{"compound": "hydroxylated m-HfO₂(1̄11) with terminal and bridging OH coverages of 2.3 and 2.3 nm⁻²", "system": "C atom (in C12H15HfO; bonded to 3 H and C; one of 2 alike) of the adsorbed product of the step O-Hf(MeCp)2(OMe)* + H2O → O-Hf(MeCp)2(OH)* + MeOH (earlier: Hf(MeCp)2Me(OMe) binds at O-H and loses Me as CH4), at a coverage of 0.76/nm²", "method": "HSE06 ΔSCF on r2SCAN+rVV10 geometries", "remark": "not checked against measurements; the product may have lower forms", "core-level C 1s binding-energy shift (relative to C bonded to 3 H and C in gaseous Hf(MeCp)2Me(OMe)) [eV]": -0.09}
{"compound": "amorphous SiO₂ with a methylated surface, used as a model of SiOCH, having 2.8 Si-CH₃ and 1.4 OH per square nanometer", "system": "tetraisopropoxohafnium adsorbed, cell footprint 1.45 nm²", "method": "HSE06-D3(BJ)//r2SCAN+rVV10", "remark": "not checked against measurements; one patch of a glass that a learned potential made; the slab may have a lower form", "molecular adsorption energy, E(surface + molecule) − E(surface) − E(molecule) [eV]": -1.48}